Crystal; Symmetry; Functional; Result
Mg₂RhPd₉; P4/mmm; r²SCAN; "NN Pd–Pd separation 2.75 Å; first-neighbor distance r(Rh–Pd) 2.75 Å; first-neighbor distance r(Mg–Pd) 2.76 Å"
WPd₂Cu; P4/mmm; r²SCAN; "first-neighbor distance r(Pd–Cu) 2.65 Å; first-neighbor distance r(W–Pd) 2.75 Å"
Am₆TeO₁₂; R3̄; r²SCAN; "first-neighbor distance r(Te–O) 1.96 Å; first-neighbor distance r(Am–O) 2.24 Å"
Ca₂CuGa₆; P3̄m1; r²SCAN; "first-neighbor distance r(Cu–Ga) 2.57 Å; first-neighbor distance r(Ca–Ga) 3.09 Å"